Crystal & Space group & Case & Theory & Decohesion energy for complete rigid separation [J m⁻²] \\
\hline
Cu & Fm-3m, #225 & (111) cleavage through a layer of substitutional Os on Cu sites, Os areal density 4.52 nm⁻², i.e. 1 per 4 in-plane primitive cells, uncharged cell, interlayer spacing 2.06 Å at the cut & DFT-r2SCAN & 3.515 \\